DFT (r2SCAN) gives Y4AsPSe2 in P2/m, #10 a nearest neighbours (Y–P) of 2.79 Å, a nearest neighbours (Y–As) of 2.83 Å and a nearest neighbours (Y–Se) of 2.93 Å. DFT (r2SCAN) gives Sc2Co3Pd in P6_3/mmc, #194 a nearest neighbours (Co–Co) of 2.36 Å, a nearest neighbours (Co–Pd) of 2.62 Å and a nearest neighbours (Sc–Co) of 2.84 Å.